Simulation summary

Calculations on a neutral ruthenium-on-iridium antisite defect (next to 4 Fe, 7 Ir and 1 Ru) in RuFeIr4 [Pmmm] (36-atom supercell) with DFT-PBEsol yield a DOS within ~0.4 eV of E_F of 1.013 states/eV per atom, a spin polarisation in the vicinity of the Fermi level of -1.13 %, a net spin magnetic moment per cell of 10.85 μ_B and a highest spin moment of any atom of 2.136 μ_B.
Calculations on CrAlF6(11-20) [R-3] (5.0 Å thick film) with r2SCAN+rVV10 yield a magnetic moment of 0.38 Bohr magnetons per atom.